Formula, Theory, Remark, Result
AgMg(110) on MoC(10−11) (tungsten carbide structure), r²SCAN+rVV10, -, work of separation 2.43 J/m²; work of adhesion (at most twice the metal's surface energy) 2.18 J/m²; contact angle 0 degrees; spacing 2.32 Å
P63/mmc Os(0001) on P42/nmc ZrO2(101), r²SCAN+rVV10, this method failed a lab check: work of separation, work of separation 1.58 J/m²
interface between TiAl(101) and Al-terminated V2AlC(0001), r²SCAN+rVV10, -, work of separation 3.11 J/m²; work of adhesion (at most twice the metal's surface energy) 3.11 J/m²; contact angle 58.6 degrees; spacing 2.35 Å
fcc Cu(111)/hexagonal LaCu2(0001) interface, r²SCAN+rVV10, -, work of separation 3.06 J/m²; shortest distance across 2.46 Å; contact potential 0.710 eV
Fm-3m LiF(100) on Fm-3m CsH(100), r²SCAN+rVV10, -, work of separation 0.237 J/m²; shortest distance across 2.12 Å; interface dipole 0.949 eV
interface between Rh(001) and CuAlO2(01−12), r²SCAN+rVV10, this method failed a lab check: a work of adhesion's change between two substrates, work of separation 1.66 J/m²; work of adhesion (at most twice the metal's surface energy) 1.66 J/m²; contact angle 117 degrees
Fm-3m SrO(100) on I4/mmm Ca4P2O(001), r²SCAN+rVV10, -, work of separation 0.696 J/m²; shortest distance across 2.34 Å; interface dipole -1.61 eV
rutile-type IrO2(110)/NaCl-type NdSb(100) interface, r²SCAN+rVV10, -, work of separation 2.40 J/m²; shortest distance across 2.27 Å; contact potential 2.09 eV
rhombohedral CdCl2(0001)/tetragonal CuGaSe2(101) interface, r²SCAN+rVV10, -, work of separation 0.166 J/m²; shortest distance across 3.40 Å; interface dipole -0.0213 eV
P4/nmm LaOF(100) on I4/mmm Bi2O2Se(103), r²SCAN+rVV10, -, work of separation 0.685 J/m²; shortest distance across 2.24 Å; interface dipole -1.13 eV
Fm-3m Au(111) on R-3 MgTiO3(0001), r²SCAN+rVV10, this method failed a lab check: work of separation, work of separation 0.851 J/m²
4H-CdBr2(0001) [4H polytype]/L-Mg2NF(001) interface, r²SCAN+rVV10, -, work of separation 0.265 J/m²; shortest distance across 2.91 Å; interface dipole 0.0862 eV